DFT results

According to one-shot HSE06 on r2SCAN+rVV10 orbitals and geometries, an M-phase (P21/c) HfO2 (-111) film with 6 layers of metal ions and vacuum on both sides (bare, doped with 2 Sc for Hf and 1 O vacancy per 44 Å² cell, dopants in the middle layers) (remark: not checked against measurements) has a solution energy (taking up bixbyite Sc2O3 and giving off monoclinic HfO2) of 0.736 eV per Sc.